Computed values

Crystal	Case	Functional	Remark	Result
a-TiO₂ slab with 4.1 surface OH per nm²	reaction O-H* + Ru(EtCp)2 → O-Ru(EtCp)* + EtCpH (Ru(EtCp)2 = bis(ethylcyclopentadienyl)ruthenium) at a full inhibitor layer of ethanol (bound by EtOH + OH* → C2H5O* + H2O; 4.1 per nm²), less one molecule per cell,, 1.46 nm² cell, gas at 10 Pa	transition-state theory on r²SCAN+rVV10	not checked against measurements; an unconfirmed saddle; one patch of a glass that a learned potential made; with estimated vibrations	Arrhenius Ea of the reaction from the adsorbed state at 250 °C 2.25 eV; log10 of the frequency factor for reaction of the adsorbed molecule in s⁻¹ at 250 °C 12.7; log10 k_fwd (k_fwd in s⁻¹, adsorbed reactant) at 250 °C -9.0; base-10 logarithm of the reverse rate coefficient in s⁻¹ at 250 °C 4.9; log10 of the reactive uptake coefficient at 250 °C -21.0
bare W(110) surface	reaction MoO2Cl2 → MoOCl2* + O* at a full inhibitor layer of pyridine (bound by pyridine → C5H4N* + ½ H2; 4.7 per nm²), 1.48 nm² cell, gas at 10 Pa	transition-state theory on optB88-vdW//r²SCAN+rVV10	not checked against measurements; from a constrained structure, not a true saddle; the adsorbed precursor is ionized, so this holds only at about one per cell; the inhibitors move aside, over an unknown barrier; the rate leaves out the wait in a deeper state, so may be far too fast; the top may be a constrained point on the way into the layer; with estimated vibrations	Arrhenius Ea of the reaction from the adsorbed state at 400 °C 0.75 eV; log10 k_fwd (k_fwd in s⁻¹, adsorbed reactant) at 400 °C 6.4; base-10 logarithm of the per-site forward rate in s⁻¹ at 400 °C, assuming no reverse reaction 0.8
a-HfO₂ slab with 6.7 surface OH per nm²	reaction Hf(NMe2)4 → HfC8H24N4(H)* (in which the surface's O-H bond parts, with what it took from the surface in brackets; Hf(NMe2)4 = tetrakis(dimethylamido)hafnium) at a full inhibitor layer of aniline (bound by aniline + OH* → C6H6N* + H2O; 4.2 per nm²), 1.19 nm² cell, gas at 10 Pa	transition-state theory on r²SCAN+rVV10	not checked against measurements; one patch of a glass that a learned potential made; with estimated vibrations	Arrhenius Ea of the reaction from the adsorbed state at 250 °C 1.26 eV; log10 of the frequency factor for reaction of the adsorbed molecule in s⁻¹ at 250 °C 9.0; log10 k_fwd (k_fwd in s⁻¹, adsorbed reactant) at 250 °C -3.1; base-10 logarithm of the per-site forward rate in s⁻¹ at 250 °C, assuming no reverse reaction -12.3
a-SiO₂ slab with 4.1 surface OH per nm²	reaction O-H* + HfI4 → O-HfI3* + HI at a full inhibitor layer of bis(dimethylamino)dimethylsilane (bound by SiMe2(NMe2)2 + H* → SiC4H12N* + C2H7N; 2.1 per nm²), 1.45 nm² cell, gas at 10 Pa	transition-state theory on rev-vdW-DF2//r²SCAN+rVV10	not checked against measurements; one patch of a glass that a learned potential made; the slab has a lower form; with estimated vibrations	Arrhenius Ea of the reaction from the adsorbed state at 250 °C 0.49 eV; log10 k_fwd (k_fwd in s⁻¹, adsorbed reactant) at 250 °C 8.4; base-10 logarithm of the reverse rate coefficient in s⁻¹ at 250 °C 10.7; log10 of the reactive uptake coefficient at 250 °C -7.5
bare Cu(111)	reaction Hf(NO3)4 → HfN4O12* (with its ring open) at a full inhibitor layer of butanethiol (bound by BuSH → C4H9S* + ½ H2; 6.1 per nm²), 1.48 nm² cell, gas at 10 Pa	transition-state theory on r²SCAN+rVV10	not checked against measurements; a higher saddle may lie on the way; a surface atom is drawn up, over an unknown barrier; an unconfirmed saddle; with estimated vibrations	Arrhenius Ea of the reaction from the adsorbed state at 250 °C 2.78 eV; log10 of the frequency factor for reaction of the adsorbed molecule in s⁻¹ at 250 °C 13.0; log10 k_fwd (k_fwd in s⁻¹, adsorbed reactant) at 250 °C -13.8; log10 of the reactive uptake coefficient at 250 °C -26.1
non-crystalline Si₃N₄ with 4.3 surface NH₂ and 4.3 surface NH per square nanometer	reaction N-H* + Hf(NMe2)4 → N-Hf(NMe2)3* + HNMe2 (Hf(NMe2)4 = tetrakis(dimethylamido)hafnium) at a full inhibitor layer of CF3COOH (bound by CF3COOH + NH2* → C2O2F3* + NH3; 3.4 per nm²), less one molecule per cell,, 1.16 nm² cell, gas at 10 Pa	transition-state theory on ωB97M-V//r²SCAN+rVV10	not checked against measurements; its edge-sharing tetrahedra may be unusually reactive; one patch of a glass that a learned potential made; the slab has a lower form; with estimated vibrations	Arrhenius Ea of the reaction from the adsorbed state at 250 °C 0.65 eV; log10 k_fwd (k_fwd in s⁻¹, adsorbed reactant) at 250 °C 3.1; base-10 logarithm of the reverse rate coefficient in s⁻¹ at 250 °C 11.5; log10 of the reactive uptake coefficient at 250 °C -8.9
bare Ru(0001) surface	reaction Ru(EtCp)(dmpd) → C14H19Ru* + H* (by C-H scission; Ru(EtCp)(dmpd) = (2,4-dimethylpentadienyl)(ethylcyclopentadienyl)ruthenium) at a full inhibitor layer of pyridine (bound by pyridine → pyridine*; 2.5 per nm²), less one molecule per cell,, 1.57 nm² cell, gas at 10 Pa	transition-state theory on rev-vdW-DF2//r²SCAN+rVV10	not checked against measurements; an unconfirmed saddle; with estimated vibrations	Arrhenius Ea of the reaction from the adsorbed state at 250 °C 0.30 eV; log10 k_fwd (k_fwd in s⁻¹, adsorbed reactant) at 250 °C 10.2; base-10 logarithm of the reverse rate coefficient in s⁻¹ at 250 °C 6.4; log10 of the reactive uptake coefficient at 250 °C 0.0
amorphous Al2O3 with 7.2 OH per nm²	reaction [C4H9O3P]H* + MoOCl4 → [C4H9O3P]MoOCl3* + HCl at a full inhibitor layer of butylphosphonic acid (bound by BuPO3H2 + OH* → PC4H10O3* + H2O; 5.4 per nm²), 1.11 nm² cell, gas at 10 Pa	transition-state theory on rev-vdW-DF2//r²SCAN+rVV10	not checked against measurements; from a constrained structure, not a true saddle; one patch of a glass that a learned potential made; the reference layer relaxed to a lower form; the slab has a lower form; the true top may be higher; with estimated vibrations	Arrhenius Ea of the reaction from the adsorbed state at 400 °C 1.31 eV; log10 k_fwd (k_fwd in s⁻¹, adsorbed reactant) at 400 °C 2.5; log10 of the reactive uptake coefficient at 400 °C -11.9
bare Mo(110) surface	reaction MoCl5 → MoCl4* + Cl* at a full inhibitor layer of benzenethiol (bound by PhSH → C6H5* + S* + ½ H2; 2.0 per nm²), less one molecule per cell,, 1.54 nm² cell, gas at 10 Pa	transition-state theory on optB88-vdW//r²SCAN+rVV10	not checked against measurements; from a constrained structure, not a true saddle; with estimated vibrations	Arrhenius Ea of the reaction from the adsorbed state at 400 °C 0.04 eV; log10 k_fwd (k_fwd in s⁻¹, adsorbed reactant) at 400 °C 12.9; base-10 logarithm of the per-site forward rate in s⁻¹ at 400 °C, assuming no reverse reaction 4.1
bare TiSi₂ (C54) (001)	reaction Hf(NMe2)4 → C8H23HfN4* + H* (by C-H scission; Hf(NMe2)4 = tetrakis(dimethylamido)hafnium) at a full inhibitor layer of pyridine (bound by pyridine → C5H4N* + H*; 3.8 per nm²), less one molecule per cell,, 1.57 nm² cell, gas at 10 Pa	transition-state theory on rev-vdW-DF2//r²SCAN+rVV10	not checked against measurements; from a constrained structure, not a true saddle; its electronic state is in doubt; the slab has a lower form; with estimated vibrations	Arrhenius Ea of the reaction from the adsorbed state at 250 °C 1.78 eV; log10 k_fwd (k_fwd in s⁻¹, adsorbed reactant) at 250 °C -9.0; base-10 logarithm of the reverse rate coefficient in s⁻¹ at 250 °C 2.1; log10 of the reactive uptake coefficient at 250 °C -21.2
unpassivated, adsorbate-free p(2x2) Si(100) with asymmetric surface dimers	reaction Ge2H6 → GeH2(GeH3)* + H*, 1.18 nm² cell, gas at 10 Pa	transition-state theory on HSE06-D3(BJ)//r²SCAN+rVV10	r2SCAN+rVV10 missed its lab check on sticking probabilities; a lower path may exist; with estimated vibrations	Arrhenius Ea of the reaction from the adsorbed state at 250 °C 0.35 eV; log10 k_fwd (k_fwd in s⁻¹, adsorbed reactant) at 250 °C 10.7; base-10 logarithm of the reverse rate coefficient in s⁻¹ at 250 °C -6.0; log10 of the reactive uptake coefficient at 250 °C 0.0
native oxide of molybdenum, modeled as amorphous MoO₃ with 4.1 OH per nm²	reaction [C2H3O2]* + Hf(NMe2)4 → NMe2* + [C2H3O2]Hf(NMe2)3* (Hf(NMe2)4 = tetrakis(dimethylamido)hafnium) at a full inhibitor layer of acetic acid (bound by AcOH + OH* → C2H3O2* + H2O; 4.1 per nm²), 1.46 nm² cell, gas at 10 Pa	transition-state theory on optB88-vdW//r²SCAN+rVV10	not checked against measurements; a lower path may exist; from a constrained structure, not a true saddle; includes a rearrangement of the surface; one patch of a glass that a learned potential made; the reference layer relaxed to a lower form; with estimated vibrations	Arrhenius Ea of the reaction from the adsorbed state at 250 °C 0.24 eV; log10 k_fwd (k_fwd in s⁻¹, adsorbed reactant) at 250 °C 10.3
bare TiN(100)	reaction Mo(NtBu)2(NMe2)2 → Mo(NtBu)2(NMe2)* + NMe2* (Mo(NtBu)2(NMe2)2 = bis(tert-butylimido)bis(dimethylamido)molybdenum) at a full inhibitor layer of bis(dimethylamino)dimethylsilane (bound by SiMe2(NMe2)2 → SiC4H12N* + C2H6N*; 1.1 per nm²), less one molecule per cell,, 1.78 nm² cell, gas at 10 Pa	transition-state theory on r²SCAN+rVV10	not checked against measurements; an unconfirmed saddle; with estimated vibrations	Arrhenius Ea of the reaction from the adsorbed state at 250 °C 1.74 eV; log10 of the frequency factor for reaction of the adsorbed molecule in s⁻¹ at 250 °C 13.1; log10 k_fwd (k_fwd in s⁻¹, adsorbed reactant) at 250 °C -3.7; base-10 logarithm of the reverse rate coefficient in s⁻¹ at 250 °C -3.5; log10 of the reactive uptake coefficient at 250 °C 0.0